DFT (r2SCAN) gives interstitial H next to interstitial H in diamond cubic Si [Fd-3m] (charge 0, nearly D2d symmetry, local vibrational mode: the 2nd highest of 4, mainly a rattling of the whole H2 molecule) a harmonic isotopic wavenumber shift for H → D substitution at both H sites of the defect of -194.0 1/cm and a ratio of harmonic wavenumbers before and after replacing both H atoms in the defect with deuterium of 1.364.